Simulation summary

Crystal & Space group & System & Method & Remark & Result \\
\hline
(1 0 0)-oriented orthorhombic CsCuSe surface & Cmcm & film thickness 5.4 Å & LDA & - & IP 2.3 eV \\
Mg3Ag2Ga9 & C2/m & - & r2SCAN+SOC & - & DOS near E$_F$ (about ±0.4 eV) 0.259 states/eV per atom \\
CaGa4O7 & C2/c & Ta substituting for Ca, 1 in 4 & r²SCAN & doubtful: the moment doesn't fit the electron count, so bands are partly filled on this k-mesh & net spin magnetic moment per cell 2.037 μ_B; maximum local spin moment 1.014 μ_B \\
tetragonal CaPt$_4$P$_2$ & P4$_2$/mnm & neutral V$_\text{P}$, 28-atom cell, μ$_i$ = μ$_i$(pure element) & HSE06 & doubtful: it includes the strain energy of another functional's geometry & formation energy 1.7 eV \\
orthorhombic Sc$_4$TeSe$_3$ & Pmmm & neutral V$_\text{Se}$ (site 1 of 2), cell size N$_{atoms}$ = 32 & OFR2 & - & DOS near E$_F$ (about ±0.4 eV) 0.701 states/eV per atom \\
hexagonal Ta$_2$CN & P$\bar{6}$m2 & O$_\text{N}$ (site 2 of 2), 8.33% O doping & r²SCAN & - & DOS near E$_F$ (about ±0.4 eV) 0.452 states/eV per atom \\
(10$\bar{1}$0)-oriented trigonal HfTiN$_2$ surface & P$\bar{3}$m1 & film thickness 3.6 Å & r²SCAN & - & mean distance to the closest neighbouring atom 2.024 Å; film thickness (nucleus to nucleus) 3.781 Å; smallest interatomic separation 1.870 Å \\
(0 1 0)-oriented orthorhombic La$_2$WO$_6$ surface & Pmn2$_1$ & film thickness 8.8 Å & r²SCAN & - & E$_{surf}$ 0.6 J/m^2 \\
KCl2 & C2/m & (010) surface, 4.3 Å film & HSE12 & - & IP 7.4 eV \\
tetragonal Co$_3$Cu$_4$Al$_7$ & P4/mmm & - & mBEEF & - & DOS near E$_F$ (about ±0.4 eV) 0.229 states/eV per atom; spin polarisation near the Fermi level 22.34 %; maximum local spin moment 0.837 μ_B \\
(1 1 0)-oriented cubic PtCuAl surface & F$\bar{4}$3m & film thickness 4.1 Å & HSE06 & doubtful: it includes the strain energy of another functional's geometry & E$_{surf}$ 1.2 J/m^2 \\
hexagonal Sc$_3$Ga & P6$_3$/mmc & - & PBEsol & - & DOS near E$_F$ (about ±0.2 eV) 1.644 states/eV per atom \\
cubic NaAg$_3$ZrSe$_4$ & P$\bar{4}$3m & - & Hartree-Fock & - & bulk modulus B 15 GPa \\
(10$\bar{1}$0)-oriented hexagonal Sr$_3$PtGa$_3$Ge$_2$ surface & P$\bar{6}$2m & film thickness 6.2 Å & MACE-MPA-0 (machine-learned potential) & - & E$_{surf}$ 0.6 J/m^2 \\
tetragonal Mg$_2$LaZn$_4$ & I4/mmm & neutral V$_\text{Mg}$, 28-atom cell, μ$_i$ = μ$_i$(pure element) & HSE06 & doubtful: it includes the strain energy of another functional's geometry & formation energy 0.6 eV \\
orthorhombic CsGaP & Immm & - & HSE06 & - & DOS near E$_F$ (about ±0.4 eV) 0.101 states/eV per atom \\
ScTiSnN & P63mc & neutral N vacancy, 32-atom cell, from the pure elements & r²SCAN & - & formation energy 4.7 eV \\
monoclinic La$_3$Pt$_4$Ga$_4$ & C2/m & Pd$_\text{Pt}$ (6-fold site), 1-in-12 replacement & optB88-vdW & - & DOS near E$_F$ (about ±0.4 eV) 0.502 states/eV per atom \\
(11$\bar{2}$0)-oriented rhombohedral Sc$_2$PBi surface & R3m & film thickness 3.7 Å & PBEsol & - & E$_{surf}$ 1.0 J/m^2 \\
Ag2PdO2 & C2/m & (110) surface, 5.6 Å film & PBEsol & doubtful: the cells may differ in a second way, such as a distortion that only some of them made, so their differences needn't come from the stated change & E$_{surf}$ 1.3 J/m^2 \\
TiW2 & I4/mmm & - & MVS & - & DOS near E$_F$ (about ±0.2 eV) 0.963 states/eV per atom; Fermi-surface average of v$_F$ 4.253 10⁵ m/s \\
monoclinic InGa$_3$Al$_4$N$_6$P$_2$ & Cm & - & r²SCAN & - & electron effective mass m* 0.36 m_0 \\
BaMgY2O5 & Immm & (100) surface, 7.5 Å film & HSE12 & - & IP 5.2 eV \\
(0 1 0)-oriented monoclinic PbSO$_3$ surface & P2$_1$/m & film thickness 10.6 Å & LDA & - & IP 6.4 eV \\